Computed values

At the PET-OMAD-S (machine-learned potential) level, Hg<sub>2</sub>AlIn<sub>3</sub>Se<sub>8</sub> (mercury aluminum indium selenide) (#5) shows a transverse speed of sound in a polycrystal of 1.631 km/s and an elastic Debye temperature of 179.4 K.

According to SevenNet-0 (machine-learned potential), Ca<sub>4</sub>BiSbO (#63) has a transverse speed of sound in a polycrystal of 2.109 km/s and an elastic Debye temperature of 234.9 K.

At the MACE-MPA-0 (machine-learned potential) level, Pd<sub>2</sub>Pt<sub>2</sub>Al<sub>3</sub>Ge (palladium platinum aluminum germanide) (#1) shows a transverse speed of sound in a polycrystal of 2.254 km/s and an elastic Debye temperature of 306.8 K.

According to PET-OMat-S (machine-learned potential), Na<sub>3</sub>SbSe<sub>3</sub>S (#160) has a transverse speed of sound in a polycrystal of 1.390 km/s and an elastic Debye temperature of 155.6 K.

At the PBE level, NiPtAs<sub>4</sub> (nickel platinum arsenide) (#14) shows a transverse speed of sound in a polycrystal of 2.816 km/s and an elastic Debye temperature of 358.5 K.

According to SevenNet-l3i5 (machine-learned potential), Ga<sub>2</sub>Al<sub>2</sub>As<sub>3</sub>P (#42) has a transverse speed of sound in a polycrystal of 2.803 km/s and an elastic Debye temperature of 328.1 K.

According to LDA, Si<sub>3</sub>Ge<sub>5</sub> (#215) has a transverse speed of sound in a polycrystal of 3.677 km/s and an elastic Debye temperature of 439.2 K.

At the PBEsol level, MgAl3Si8 (R-3m) shows a transverse speed of sound in a polycrystal of 4.266 km/s and an elastic Debye temperature of 541.1 K.

According to PBEsol, CsPbBr<sub>2</sub>Cl (#123) has a transverse speed of sound in a polycrystal of 1.420 km/s and an elastic Debye temperature of 139.8 K.

At the SevenNet-0 (machine-learned potential) level, V<sub>4</sub>Fe<sub>4</sub>BiSb<sub>3</sub> (vanadium iron bismuth antimonide) (#215) shows a transverse speed of sound in a polycrystal of 1.176 km/s and an elastic Debye temperature of 156.0 K.

According to PET-OMat-S (machine-learned potential), Co<sub>2</sub>NiRuSi<sub>8</sub> (cobalt nickel ruthenium silicide) (#123) has a transverse speed of sound in a polycrystal of 3.305 km/s and an elastic Debye temperature of 463.0 K.

At the EAM (force field) level, intermetallic Fe<sub>3</sub>Cu (#221) shows a transverse speed of sound in a polycrystal of 2.029 km/s and an elastic Debye temperature of 297.3 K.

According to MACE-MPA-0 (machine-learned potential), CsRbSe<sub>3</sub> (cesium rubidium selenide) (#36) has a transverse speed of sound in a polycrystal of 1.057 km/s and an elastic Debye temperature of 103.9 K.

According to PET-OMat-S (machine-learned potential), Ta<sub>2</sub>NbCr<sub>3</sub>N<sub>6</sub> (tantalum niobium chromium nitride) (#157) has a transverse speed of sound in a polycrystal of 2.254 km/s and an elastic Debye temperature of 331.8 K.

At the PBE level, SiCO<sub>4</sub> (#20) shows a transverse speed of sound in a polycrystal of 4.861 km/s and an elastic Debye temperature of 719.5 K.

According to SevenNet-0 (machine-learned potential), Li<sub>4</sub>H<sub>8</sub>O<sub>4</sub>Br<sub>3</sub>Cl (#6) has a transverse speed of sound in a polycrystal of 2.197 km/s and an elastic Debye temperature of 312.3 K.

According to PBE+D4, AlIn<sub>3</sub>P<sub>4</sub> (aluminum indium phosphide) (#215) has a transverse speed of sound in a polycrystal of 2.834 km/s and an elastic Debye temperature of 326.1 K.

According to Stillinger-Weber (force field), Cd<sub>2</sub>Zn<sub>6</sub>S<sub>6</sub>TeSe (#6) has a transverse speed of sound in a polycrystal of 2.814 km/s and an elastic Debye temperature of 331.6 K.

According to PET-OMat-S+D3(BJ) (machine-learned potential), K<sub>8</sub>SeS<sub>3</sub> (#221) has a transverse speed of sound in a polycrystal of 2.077 km/s and an elastic Debye temperature of 213.4 K.

At the MACE-MPA-0 (machine-learned potential) level, Na4SeSO8 (F222) shows a transverse speed of sound in a polycrystal of 2.686 km/s and an elastic Debye temperature of 369.2 K.

At the MACE-MPA-0 (machine-learned potential) level, Mg2SnSiP4 (I-4) shows a transverse speed of sound in a polycrystal of 3.165 km/s and an elastic Debye temperature of 370.9 K.

At the PET-OMAD-S (machine-learned potential) level, Pd<sub>8</sub>Sn<sub>3</sub>PbGe<sub>4</sub> (palladium tin lead germanide) (#8) shows a transverse speed of sound in a polycrystal of 1.930 km/s and an elastic Debye temperature of 249.0 K.

At the PET-OMat-S (machine-learned potential) level, CdMgZn<sub>2</sub>S<sub>2</sub>Se<sub>2</sub> (#3) shows a transverse speed of sound in a polycrystal of 2.308 km/s and an elastic Debye temperature of 266.5 K.

At the MACE-MPA-0+D3(BJ) (machine-learned potential) level, In<sub>2</sub>Ga<sub>3</sub>AlSb<sub>6</sub> (indium gallium aluminum antimonide) (#8) shows a transverse speed of sound in a polycrystal of 2.074 km/s and an elastic Debye temperature of 220.8 K.